Simulation summary

LaCeOs4 in R-3m; DFT (r2SCAN); net magnetic moment 0.00 μB/atom
Rb$_2$MgTe$_4$ in I-42d; r²SCAN+rVV10; net magnetic moment 0.00 μB/atom
Heusler Ba$_2$HgSn; DFT (r2SCAN); net magnetic moment 0.00 μB/atom
GaVMoF$_6$ in R3m; r²SCAN+U; density 3.88 g/cm³
TaNb2MoS8 in Cm; r²SCAN+rVV10; density 5.19 g/cm³; energy above competing phases 11 meV/atom; cohesive energy 5.53 eV/atom; states at Fermi level 0.14 per eV per atom
NaVH$_4$ in P2$_1$/m; DFT (r2SCAN); theoretical band gap 0.00 eV
YRh$_2$H$_6$ in C2/m; DFT (r2SCAN); formation energy -0.38 eV/atom
Cu$_3$InS$_3$ in R-3; DFT (r2SCAN); volume 17.4 Å³/atom